Calculated properties

crystal & symmetry & case & method & remark & result \\
\hline
Sb2ScAlO6 & Pmm2 & - & LDA & - & ΔE_f -2.47 eV per atom \\
MgTi2O4 & Fd-3m & (001) plane strained biaxially by +2% & PBEsol & doubtful & E(ε) − E(0) 4.935 meV atom⁻¹; mean in-plane stress σ_∥ (positive = tensile) 3.729 GPa \\
HfGeSi4O12 & C2 & at 9 GPa & PBEsol & doubtful & lattice parameter along the a axis 7.896 angstrom; d_max from O to its first coordination shell 1.756 angstrom \\
molybdenum disulfide (MoS2) & - & two-dimensional crystal & r2SCAN & - & calculated band gap 1.67 eV \\